Calculated properties

## AgPt3(11-20) slab (R-3m), slab thickness = 4.1 Å
v2-sregTM results
WF: 5.01 eV